Simulation summary

crystal & case & theory & remark & molecular adsorption energy (negative if bound) [eV] \\
\hline
F-terminated amorphous HfO$_{2}$ (6.7 F nm⁻²) & tricarbonyl(trimethylenemethane)ruthenium adsorbed on a full inhibitor layer of aniline (bound by aniline → aniline*; 3.3 per nm²), less one molecule per cell,, 1.19 nm² cell & ωB97M-V//r2SCAN+rVV10 & not checked against measurements; one patch of a glass that a learned potential made; the slab has a lower form & -0.75 \\